Crystal & Symmetry & Functional & Theoretical band gap [eV] \\
\hline
intermetallic SrLa$_3$In$_2$ & No. 25 & r2SCAN & 0.0 \\
cesium molybdenum telluride CsMo$_3$Te$_3$ & No. 176 & HSE06 & 0.0 \\